Computed values

r2SCAN meta-GGA run on amorphous InGaZnO4 (cooled at 270 K/ps), O atom (bonded to 1 In, 1 Ga and 2 Zn; 2.78 Å from the defect) at an O vacancy holding two H (charge +2; as one H on metal and a hydroxyl; the missing O was bonded to 1 In, 1 Ga and 2 Zn; nearest metals Ga at 1.8 Å, Zn at 2.1 Å, In at 2.3 Å, Zn at 2.5 Å and Zn at 3.3 Å) (remark: not checked against measurements; a learned potential made the glass; without the cell's charged background, about 0.2 eV higher per unit of positive charge; with the core hole its sign may differ) finished: initial-state contribution to the O 1s binding energy shift from the average over O atoms in the defect-free film = 0.27 eV, O 1s BE shift (initial state only, same atom, defective minus pristine) = -0.09 eV